{"compound": "a-Ge₃₈As₂₃Te₃₉ (at.%)", "method": "r2SCAN+rVV10", "remark": "a learned potential made the glass; this method failed its lab check; its conductivities tend to be low", "vibrational thermal conductivity at 100 K in the Allen–Feldman model [W m⁻¹ K⁻¹]": 0.150, "vibrational thermal conductivity at 150 K in the Allen–Feldman model [W m⁻¹ K⁻¹]": 0.158, "vibrational thermal conductivity at 200 K in the Allen–Feldman model [W m⁻¹ K⁻¹]": 0.161, "vibrational thermal conductivity at 250 K in the Allen–Feldman model [W m⁻¹ K⁻¹]": 0.163, "vibrational thermal conductivity at 400 K in the Allen–Feldman model [W m⁻¹ K⁻¹]": 0.165, "vibrational thermal conductivity at 500 K in the Allen–Feldman model [W m⁻¹ K⁻¹]": 0.165}
{"compound": "a-(SnO₂)₀.₇(GeO₂)₀.₃", "method": "r2SCAN+rVV10", "remark": "a learned potential made the glass; this method failed its lab check; its conductivities tend to be low", "vibrational thermal conductivity at 600 K in the Allen–Feldman model [W m⁻¹ K⁻¹]": 0.809}
{"compound": "a-(Al₂O₃)₀.₄₀₃(ZrO₂)₀.₅₆₁(Ta₂O₅)₀.₀₃₆", "method": "r2SCAN+rVV10", "remark": "a learned potential made the glass; this method failed its lab check; its conductivities tend to be low", "vibrational thermal conductivity at 600 K in the Allen–Feldman model [W m⁻¹ K⁻¹]": 1.34}
{"compound": "a-Ge₅Sb₁₇Te₃₂Se₄₆ (at.%)", "method": "r2SCAN+rVV10", "remark": "a learned potential made the glass; this method failed its lab check; its conductivities tend to be low", "vibrational thermal conductivity at 600 K in the Allen–Feldman model [W m⁻¹ K⁻¹]": 0.144}